Simulation summary

Calculations on P42/nmc tetragonal Hf0.5Zr0.5O2, Dy on 18.8% of cation sites, compensating O vacancies on 4.69% of O sites (no applied stress, one SQS realization with cell contents Hf13Zr13Dy6O61) with HSE06 on r2SCAN+rVV10 geometries (remark: not checked against measurements; the tetragonal cell is distorted, and is tetragonal only on average; nearer to cubic than to tetragonal; 4f levels left out) yield a computed band gap E_g (counting any defect levels) of 5.5 eV.

With RPBE ΔSCF on r2SCAN+rVV10 geometries, we obtain for a surface W atom (bonded to H and 10 W; level with the adsorbate-free surface's top heavy atom; one of 3 alike) beside adsorbed atomic H on bare W(110) (coverage 0.88 per nm²) (remark: its lab check passed, but had no case like this) a W 4f7/2 binding energy (referenced to the Fermi level, calibrated to one measured line) of 31.23 eV and a W 4f7/2 binding energy shift relative to the substrate peak of -0.16 eV.

With r²SCAN, we obtain for an interstitial H2 in amorphous InGaZnO_x (In:Ga:Zn = 2:1:2) (mean over near-void sites) (remark: a learned potential made the glass; not checked against measurements) a lowest single-hop barrier for H2 dissociation into a metal-bound H and a hydroxyl in charge state 0 of 0.41 eV and a lowest activation barrier ΔE‡ for single-step H2 migration (charge 0) of 0.73 eV.

Calculations on one nitrogen atom incorporated on the silicon sublattice of CoSi at 3.0 Å below the Co/Si-terminated (100) face (N does not stay on-site when relaxed) with RPBE on rescaled rev-vdW-DF2 geometries (remark: the same calculation in rev-vdW-DF2 missed its lab check on pure metals; run without spin, though it may be magnetic) yield an energy change on moving the impurity to this site from an equivalent site 4.4 Å below the surface of -0.37 eV.

Calculations on wz-ZnO alloyed with S at an anion fraction of 2.08% (Zn48O47S supercell, zero stress) with r2SCAN+rVV10 yield an average QTAIM atomic charge of Zn of 1.28 e, an average QTAIM atomic charge of O of -1.29 e and an average QTAIM atomic charge of S of -1.00 e.

With r2SCAN+rVV10, we obtain for AlMe2(OiPr) adsorbed on bare Ru(0001) (coverage 0.99 per nm², reacted: split into AlC4H10O (on Ru) and CH3 (on Ru), 1 Al-C bond opened) (remark: this method missed its lab check; counts from the monomer, though the vapour can be largely dimers; other products may be lower) a reactive chemisorption energy, gas-phase reference (negative = exothermic) of -3.15 eV.

Calculations on a pair of neutral Ni and Pt atoms in vacuum (lowest-lying state found, central collision (b = 0), energy in the centre-of-mass frame) with scalar-relativistic r2SCAN (remark: not checked against measurements; lacks spin-orbit coupling, which matters here) yield a closest-approach distance at 1 eV of 1.713 Å, a closest-approach distance at 3 eV of 1.652 Å, a closest-approach distance at 10 eV of 1.514 Å, a closest-approach distance at 30 eV of 1.326 Å and a closest-approach distance at 100 eV of 1.087 Å.

With r²SCAN, we obtain for Fe on Mg's site in MgO in Fm-3m (in its lowest form at each charge) (remark: the supercell may bias an open shell's anisotropy; not checked against measurements) a lowest (most negative or least positive) strain derivative of the formation energy among defect orientations, (001) biaxial tension, q = 0 of -52 meV/%, a largest (most positive or least negative) strain derivative of the formation energy among defect orientations, (001) biaxial tension, q = 0 of -12 meV/%, a rate of change of the formation energy with uniaxial-stress tensile strain along [110], q = 0, lowest value over orientations of -25 meV/% and a highest slope of formation energy vs. tensile strain among defect orientations, uniaxial stress along [110], charge 0 of -6 meV/%.

Calculations on S-substituted RhAl(110) (one Al replaced in the terminating Al/Rh plane) (S does not stay on-site when relaxed) with rev-vdW-DF2 (remark: this method missed its lab check on pure metals) yield a S_Al defect formation energy with chemical potentials from gas-phase H2S minus H2 for S and the elemental solid for Al of 0.97 eV and an energy change on moving the impurity to this site from an equivalent site 4.3 Å below the surface of -2.68 eV.

With r2SCAN+rVV10, we obtain for wurtzite ZnO with 66.7% Mg on the cation sublattice (ε = -3% (biaxial), (0001) film, Mg32Zn16O48 SQS supercell, collective wurtzite-to-wurtzite inversion via the layered-hexagonal geometry) a P_s = ΔP/2 along the c axis of 92.3 μC/cm2, a mean anion–cation relative displacement of 1.343 Å and an effective charge of an anion over its travel of -1.95 e.

Calculations on gaseous WClBr (name: bromochlorotungsten) with ωB97M-V//ωB97X-D3(BJ) (remark: a ground state's spin is unsure; the ion may have a lower form) yield a change in anion energy upon geometry optimization from the neutral structure of -0.22 eV.

Calculations on gaseous SnH3(NH2) (name: amidotrihydridotin) with ωB97X-D3(BJ) yield a maximum H-Sn-N angle of 113 °.

With ωB97X-D3(BJ), we obtain for the gas-phase reaction MoF6 + cyclo[NHSiH2NHSiH2] → Mo(cyclo[NSiH2NHSiH2])F5 + HF (second reactant: a molecular model of a silazane ring of two Si; surface modeled: silicon nitride) a newly formed Mo–N bond distance in product 1 of 1.85 Å, a Mayer bond order of the first product's new molybdenum–nitrogen bond of 1.27, a partial atomic charge (Hirshfeld) on Mo in product 1 of 1.07 e, an interatomic distance R(H-F) of the newly created bond in the second product of 0.93 Å and a H–F Mayer bond order in the second product (new bond) of 0.97.

With LDA, we obtain for wurtzite Al0.67Sc0.33N with 8.33% Y on the cation sublattice ((0001) film, 0% biaxial strain, one Al28Sc16Y4N48 SQS) (remark: the same calculation in r2SCAN+rVV10 missed its lab check) an ε_∞ perpendicular to c of 5.66 and an ε_∞,∥ of 5.90.

With B3LYP-D4/C-PCM with 12 explicit outer waters, we obtain for [Ru(C6H8N3O2)(H2O)3]2+ in water (octahedral, doublet, ligand bound by 1 amine N, 1 carboxyl O and 1 ring N, protonated at ring N; ligand, in any protonation state: L-histidinate) an average Ru–N(ring) bond length of 2.016 Å, an average Ru–O(carboxyl) bond length of 2.025 Å, an average Ru–N(amine) bond length of 2.068 Å, a d_avg(Ru–OH₂) of 2.092 Å, a total number of HBs donated to the outer solvating waters of 8 and a no. of H-bonds accepted from outer H₂O of 3.

Calculations on wurtzite AlN with Zr on 18.8% of the cation sites and compensating vacancies on 6.25% of the cation sites (stress-free, one quasi-random Al36Zr9N48 cell) with r2SCAN+rVV10 yield a volumetric mass density of 3.823 g/cm3, an effective polar phonon frequency normal to the c axis of 607 cm^-1 and an effective polar phonon frequency parallel to c of 429 cm^-1.